cesium strontium bismuth phosphide (Cs₂Sr₂BiP) (space group P4mm, no. 99) was studied in r2SCAN+rVV10, where its mean Bader charge (Cs) equals 0.68 e, its mean Bader charge (Sr) equals 1.34 e, its mean Bader charge (Bi) equals -1.96 e and its mean Bader charge (P) equals -2.07 e.
Within r2SCAN+rVV10, Sn6Te3Se2S (space group C2/m) is found to have a mean Bader charge (Sn) of 0.82 e, a mean Bader charge (Te) of -0.71 e, a mean Bader charge (Se) of -0.90 e and a mean Bader charge (S) of -1.03 e.